Calculated properties

Calculations on one cobalt adatom on a 1×1 commensurate aluminum overlayer two atomic layers thick on Ru(0001) with transition-state theory on r2SCAN+rVV10 (remark: not checked against measurements; the adatom is metastable, as it's lower once it enters or rearranges the surface; the added element's arrangement is assumed; only a scale, as the barrier is under 3 kT) yield a site-to-site jump frequency per path along the easiest direction at 400 °C of 2e+11 s⁻¹.

Calculations on an isolated Mo adatom on Al(111) under 3% biaxial tensile strain with transition-state theory on PBEsol with r2SCAN+rVV10's prefactor (remark: not checked against measurements; functionals disagree on its spin) yield a site-to-site jump frequency per path along the easiest direction at 25 °C of 26 s⁻¹, a site-to-site jump frequency per path along the easiest direction at 100 °C of 5400 s⁻¹, a site-to-site jump frequency per path along the easiest direction at 250 °C of 2.4e+06 s⁻¹ and a site-to-site jump frequency per path along the easiest direction at 400 °C of 7.2e+07 s⁻¹.

With transition-state theory on r2SCAN+rVV10, we obtain for one cobalt adatom on a 1×1 commensurate copper overlayer two atomic layers thick on Ir(111) (remark: not checked against measurements; the added element's arrangement is assumed; only a scale, as the barrier is under 3 kT) a site-to-site jump frequency per path along the easiest direction at 25 °C of 4.8e+11 s⁻¹, a site-to-site jump frequency per path along the easiest direction at 100 °C of 7.6e+11 s⁻¹, a site-to-site jump frequency per path along the easiest direction at 250 °C of 1.3e+12 s⁻¹ and a site-to-site jump frequency per path along the easiest direction at 400 °C of 1.7e+12 s⁻¹.

With transition-state theory on r2SCAN+rVV10, we obtain for an isolated Pt adatom on Cu(111) under 1.5% biaxial compressive strain (remark: not checked against measurements; only a scale, as the barrier is under 3 kT) a site-to-site jump frequency per path along the easiest direction at 25 °C of 3.6e+11 s⁻¹, a site-to-site jump frequency per path along the easiest direction at 100 °C of 5.1e+11 s⁻¹, a site-to-site jump frequency per path along the easiest direction at 250 °C of 7.3e+11 s⁻¹ and a site-to-site jump frequency per path along the easiest direction at 400 °C of 9e+11 s⁻¹.

Calculations on an isolated Cu adatom on Ag(111) under 1.5% biaxial tensile strain with transition-state theory on PBEsol with r2SCAN+rVV10's prefactor (remark: not checked against measurements) yield a site-to-site jump frequency per path along the easiest direction at 25 °C of 6e+10 s⁻¹.

Calculations on an individual W ad-atom on W(110) whose topmost layer has one in four atoms replaced by Mo with transition-state theory on r2SCAN+rVV10 (remark: not checked against measurements; the added element's arrangement is assumed) yield a site-to-site jump frequency per path along the easiest direction at 25 °C of 0.00014 s⁻¹, a site-to-site jump frequency per path along the easiest direction at 100 °C of 0.23 s⁻¹, a site-to-site jump frequency per path along the easiest direction at 250 °C of 1100 s⁻¹ and a site-to-site jump frequency per path along the easiest direction at 400 °C of 130000 s⁻¹.

Calculations on an isolated Al adatom on a 1T-HfS2 monolayer with transition-state theory on rev-vdW-DF2 with r2SCAN+rVV10's prefactor (remark: the same calculation in r2SCAN+rVV10 missed its lab check on barriers; only a scale, as the barrier is under 3 kT) yield a site-to-site jump frequency per path along the easiest direction at 400 °C of 2.6e+11 s⁻¹.

With transition-state theory on PBEsol with r2SCAN+rVV10's prefactor, we obtain for an isolated Pb adatom on a 1T-PtSe2 monolayer (remark: the same calculation in r2SCAN+rVV10 missed its lab check on barriers; only a scale, as the barrier is under 3 kT) a site-to-site jump frequency per path along the easiest direction at 400 °C of 8.3e+10 s⁻¹.

With transition-state theory on r2SCAN+rVV10, we obtain for an isolated Cr adatom on F-passivated Si(111) with one F per top-layer Si atom (remark: this method missed its lab check on barriers; an idealized termination) a site-to-site jump frequency per path along the easiest direction at 25 °C of 2.7e+10 s⁻¹ and a site-to-site jump frequency per path along the easiest direction at 100 °C of 7.3e+10 s⁻¹.

Calculations on an isolated Ni adatom on Rh(111) under 3% biaxial tensile strain with transition-state theory on PBEsol (remark: not checked against measurements) yield a site-to-site jump frequency per path along the easiest direction at 25 °C of 6.7e+08 s⁻¹, a site-to-site jump frequency per path along the easiest direction at 100 °C of 3.7e+09 s⁻¹, a site-to-site jump frequency per path along the easiest direction at 250 °C of 2.7e+10 s⁻¹ and a site-to-site jump frequency per path along the easiest direction at 400 °C of 7.9e+10 s⁻¹.

With transition-state theory on r2SCAN+rVV10, we obtain for an isolated Mn adatom on Mo(110) under 3% biaxial compressive strain (remark: not checked against measurements) a site-to-site jump frequency per path along the easiest direction at 25 °C of 8.5e+07 s⁻¹, a site-to-site jump frequency per path along the easiest direction at 100 °C of 6.6e+08 s⁻¹, a site-to-site jump frequency per path along the easiest direction at 250 °C of 6.7e+09 s⁻¹ and a site-to-site jump frequency per path along the easiest direction at 400 °C of 2.4e+10 s⁻¹.

Calculations on an isolated Cu adatom on monolayer WSe2 under 3% biaxial tensile strain with transition-state theory on rev-vdW-DF2 with r2SCAN+rVV10's prefactor (remark: the same calculation in r2SCAN+rVV10 missed its lab check on barriers) yield a site-to-site jump frequency per path along the easiest direction at 25 °C of 4.8e+09 s⁻¹, a site-to-site jump frequency per path along the easiest direction at 100 °C of 1.9e+10 s⁻¹, a site-to-site jump frequency per path along the easiest direction at 250 °C of 9.5e+10 s⁻¹ and a site-to-site jump frequency per path along the easiest direction at 400 °C of 2.3e+11 s⁻¹.

With transition-state theory on r2SCAN+rVV10 with RPBE's prefactor, we obtain for a single Ga adatom on Ni(111) (remark: this method missed its lab check on barriers; only a scale, as the barrier is under 3 kT) a site-to-site jump frequency per path along the easiest direction at 25 °C of 7.3e+10 s⁻¹, a site-to-site jump frequency per path along the easiest direction at 100 °C of 1.3e+11 s⁻¹, a site-to-site jump frequency per path along the easiest direction at 250 °C of 2.7e+11 s⁻¹ and a site-to-site jump frequency per path along the easiest direction at 400 °C of 3.9e+11 s⁻¹.

With transition-state theory on PBEsol with r2SCAN+rVV10's prefactor, we obtain for an isolated In adatom on single-layer MoTe2 (remark: the same calculation in r2SCAN+rVV10 missed its lab check on barriers; the program warned about an electronic state; only a scale, as the barrier is under 3 kT) a site-to-site jump frequency per path along the easiest direction at 250 °C of 1.1e+11 s⁻¹ and a site-to-site jump frequency per path along the easiest direction at 400 °C of 2e+11 s⁻¹.

With transition-state theory on r2SCAN+rVV10, we obtain for an isolated Al adatom on Pt(111) under 1.5% biaxial compressive strain (remark: not checked against measurements; the program warned about an electronic state) a site-to-site jump frequency per path along the easiest direction at 25 °C of 3e+08 s⁻¹, a site-to-site jump frequency per path along the easiest direction at 100 °C of 2.1e+09 s⁻¹, a site-to-site jump frequency per path along the easiest direction at 250 °C of 1.9e+10 s⁻¹ and a site-to-site jump frequency per path along the easiest direction at 400 °C of 6.5e+10 s⁻¹.

With transition-state theory on PBEsol with r2SCAN+rVV10's prefactor, we obtain for a single Rh adatom on monolayer h-BN (remark: the same calculation in r2SCAN+rVV10 missed its lab check on barriers) a site-to-site jump frequency per path along the easiest direction at 25 °C of 5.7e+10 s⁻¹.

With transition-state theory on rev-vdW-DF2 with r2SCAN+rVV10's prefactor, we obtain for an isolated Ge adatom on clean wurtzite ZnO(10-10) (remark: the same calculation in r2SCAN+rVV10 missed its lab check on barriers; the adatom is metastable, as it's lower once it enters or rearranges the surface; the prefactor is assumed, and may be tenfold off) a site-to-site jump frequency per path along the easiest direction at 25 °C of 3.8e+09 s⁻¹, a site-to-site jump frequency per path along the easiest direction at 100 °C of 1.3e+10 s⁻¹ and a site-to-site jump frequency per path along the easiest direction at 250 °C of 5.5e+10 s⁻¹.

With transition-state theory on RPBE with PBEsol's prefactor, we obtain for Ta/Zr(0001) (single adatom) (remark: the same calculation in r2SCAN+rVV10 missed its lab check on barriers; the program warned about an electronic state; the slab's magnetism may be an artefact) a site-to-site jump frequency per path along the easiest direction at 25 °C of 8.7e+09 s⁻¹ and a site-to-site jump frequency per path along the easiest direction at 100 °C of 2.4e+10 s⁻¹.

Calculations on an isolated Pt adatom on single-layer MoSe2 with transition-state theory on r2SCAN+rVV10 (remark: this method missed its lab check on barriers) yield a site-to-site jump frequency per path along the easiest direction at 25 °C of 18 s⁻¹, a site-to-site jump frequency per path along the easiest direction at 100 °C of 3600 s⁻¹, a site-to-site jump frequency per path along the easiest direction at 250 °C of 1.5e+06 s⁻¹ and a site-to-site jump frequency per path along the easiest direction at 400 °C of 4.2e+07 s⁻¹.

Calculations on Si/Re(0001) (single adatom) with transition-state theory on RPBE with r2SCAN+rVV10's prefactor (remark: the same calculation in r2SCAN+rVV10 missed its lab check on barriers) yield a site-to-site jump frequency per path along the easiest direction at 25 °C of 1.1e+09 s⁻¹, a site-to-site jump frequency per path along the easiest direction at 100 °C of 5.9e+09 s⁻¹, a site-to-site jump frequency per path along the easiest direction at 250 °C of 3.8e+10 s⁻¹ and a site-to-site jump frequency per path along the easiest direction at 400 °C of 1.1e+11 s⁻¹.

Calculations on an individual Al atom on an uncovered RuO2(110) substrate with transition-state theory on r2SCAN+rVV10 with rev-vdW-DF2's prefactor (remark: this method missed its lab check on barriers; the slab's magnetism may be an artefact) yield a site-to-site jump frequency per path along the easiest direction at 25 °C of 0.088 s⁻¹, a site-to-site jump frequency per path along the easiest direction at 100 °C of 88 s⁻¹, a site-to-site jump frequency per path along the easiest direction at 250 °C of 240000 s⁻¹ and a site-to-site jump frequency per path along the easiest direction at 400 °C of 1.9e+07 s⁻¹.

Calculations on an isolated Ir adatom on Au(111) under 1.5% biaxial compressive strain with transition-state theory on r2SCAN+rVV10 (remark: not checked against measurements; functionals disagree on its spin; only a scale, as the barrier is under 3 kT) yield a site-to-site jump frequency per path along the easiest direction at 100 °C of 1.2e+11 s⁻¹, a site-to-site jump frequency per path along the easiest direction at 250 °C of 2.6e+11 s⁻¹ and a site-to-site jump frequency per path along the easiest direction at 400 °C of 4.2e+11 s⁻¹.

Calculations on Y/Pd(100) (single adatom) with transition-state theory on r2SCAN+rVV10 with PBEsol's prefactor (remark: this method missed its lab check on barriers; the slab's magnetism may be an artefact) yield a site-to-site jump frequency per path along the easiest direction at 25 °C of 3.5 s⁻¹, a site-to-site jump frequency per path along the easiest direction at 100 °C of 820 s⁻¹, a site-to-site jump frequency per path along the easiest direction at 250 °C of 410000 s⁻¹ and a site-to-site jump frequency per path along the easiest direction at 400 °C of 1.3e+07 s⁻¹.

Calculations on a single P adatom on bare β-Mo2N(001) with transition-state theory on rev-vdW-DF2 (remark: the same calculation in r2SCAN+rVV10 missed its lab check on barriers) yield a site-to-site jump frequency per path along the easiest direction at 25 °C of 1.1e-23 s⁻¹, a site-to-site jump frequency per path along the easiest direction at 100 °C of 1.7e-16 s⁻¹, a site-to-site jump frequency per path along the easiest direction at 250 °C of 2.6e-08 s⁻¹ and a site-to-site jump frequency per path along the easiest direction at 400 °C of 0.00090 s⁻¹.

With transition-state theory on r2SCAN+rVV10 with rev-vdW-DF2's prefactor, we obtain for an individual Pb atom on an uncovered RuAl(110) substrate (remark: this method missed its lab check on barriers; the program warned about an electronic state; the slab's magnetism may be an artefact; the prefactor is assumed, and may be tenfold off) a site-to-site jump frequency per path along the easiest direction at 25 °C of 1500 s⁻¹, a site-to-site jump frequency per path along the easiest direction at 100 °C of 110000 s⁻¹, a site-to-site jump frequency per path along the easiest direction at 250 °C of 1.6e+07 s⁻¹ and a site-to-site jump frequency per path along the easiest direction at 400 °C of 2.4e+08 s⁻¹.

With transition-state theory on rev-vdW-DF2 with r2SCAN+rVV10's prefactor, we obtain for a single Ta adatom on bare CoSi2(111), ending in a Si-Co-Si trilayer (remark: the same calculation in r2SCAN+rVV10 missed its lab check on barriers) a site-to-site jump frequency per path along the easiest direction at 25 °C of 7.9e-26 s⁻¹, a site-to-site jump frequency per path along the easiest direction at 100 °C of 3.1e-18 s⁻¹, a site-to-site jump frequency per path along the easiest direction at 250 °C of 1.4e-09 s⁻¹ and a site-to-site jump frequency per path along the easiest direction at 400 °C of 8.8e-05 s⁻¹.

Calculations on an individual Zn atom on an uncovered InP(110) substrate with transition-state theory on rev-vdW-DF2 with r2SCAN+rVV10's prefactor (remark: the same calculation in r2SCAN+rVV10 missed its lab check on barriers; the adatom is metastable, as it's lower once it enters or rearranges the surface) yield a site-to-site jump frequency per path along the easiest direction at 25 °C of 390000 s⁻¹, a site-to-site jump frequency per path along the easiest direction at 100 °C of 9.4e+06 s⁻¹, a site-to-site jump frequency per path along the easiest direction at 250 °C of 3.6e+08 s⁻¹ and a site-to-site jump frequency per path along the easiest direction at 400 °C of 2.7e+09 s⁻¹.

With transition-state theory on r2SCAN+rVV10, we obtain for an individual Zn atom on an uncovered InAs(110) substrate (remark: this method missed its lab check on barriers) a site-to-site jump frequency per path along the easiest direction at 25 °C of 20000 s⁻¹, a site-to-site jump frequency per path along the easiest direction at 100 °C of 900000 s⁻¹, a site-to-site jump frequency per path along the easiest direction at 250 °C of 6.9e+07 s⁻¹ and a site-to-site jump frequency per path along the easiest direction at 400 °C of 7.7e+08 s⁻¹.

Calculations on an isolated Co adatom on Ta(110) whose top layer contains Au at a fraction of 1/4 with transition-state theory on r2SCAN+rVV10 (remark: not checked against measurements; the added element's arrangement is assumed) yield a site-to-site jump frequency per path along the easiest direction at 25 °C of 0.020 s⁻¹, a site-to-site jump frequency per path along the easiest direction at 100 °C of 15 s⁻¹, a site-to-site jump frequency per path along the easiest direction at 250 °C of 28000 s⁻¹ and a site-to-site jump frequency per path along the easiest direction at 400 °C of 1.8e+06 s⁻¹.

Calculations on a single Re adatom on bare α-quartz SiO2(0001), closed by siloxane bridges with transition-state theory on r2SCAN+rVV10 (remark: this method missed its lab check on barriers; the search for paths was incomplete; the adatom is metastable, as it's lower once it enters or rearranges the surface; the prefactor is assumed, and may be tenfold off; only a scale, as the barrier is under 3 kT) yield a site-to-site jump frequency per path along the easiest direction at 25 °C of 1.5e+12 s⁻¹, a site-to-site jump frequency per path along the easiest direction at 100 °C of 2.5e+12 s⁻¹, a site-to-site jump frequency per path along the easiest direction at 250 °C of 4.9e+12 s⁻¹ and a site-to-site jump frequency per path along the easiest direction at 400 °C of 7.5e+12 s⁻¹.

Calculations on a single Bi adatom on θ-TaN(0001), with a full layer of NH in the places of the next N with transition-state theory on rev-vdW-DF2 (remark: the same calculation in r2SCAN+rVV10 missed its lab check on barriers; it may desorb before it hops; it has partly or wholly broken a bond of the surface; an idealized termination; the prefactor is assumed, and may be tenfold off) yield a site-to-site jump frequency per path along the easiest direction at 25 °C of 2.8e-08 s⁻¹, a site-to-site jump frequency per path along the easiest direction at 100 °C of 0.00043 s⁻¹, a site-to-site jump frequency per path along the easiest direction at 250 °C of 27 s⁻¹ and a site-to-site jump frequency per path along the easiest direction at 400 °C of 14000 s⁻¹.

With transition-state theory on PBEsol with r2SCAN+rVV10's prefactor, we obtain for an isolated Mg adatom on a 1T-SnS2 monolayer (remark: the same calculation in r2SCAN+rVV10 missed its lab check on barriers) a site-to-site jump frequency per path along the easiest direction at 25 °C of 28 s⁻¹, a site-to-site jump frequency per path along the easiest direction at 100 °C of 5600 s⁻¹, a site-to-site jump frequency per path along the easiest direction at 250 °C of 2.3e+06 s⁻¹ and a site-to-site jump frequency per path along the easiest direction at 400 °C of 6.6e+07 s⁻¹.